Calculated properties

Compound; System; Method; H-N distance (bond that the reaction forms) [Å]; H-N Mayer bond order (bond that the reaction forms)
the reactant complex of the gas-phase protolysis SiH3N(CH3)2 + CH3C(O)OH → SiH3OC(CH3)(O) + HN(CH3)2; singlet; ωB97X-D3(BJ); 1.76; 0.11
product complex of the gas-phase protolysis Nb(N(CH₃)₂)5 + CH₃OH → Nb(N(CH₃)₂)4(CH₃O) + HN(CH₃)₂; S = 0; ωB97X-D3(BJ); 1.02; 0.93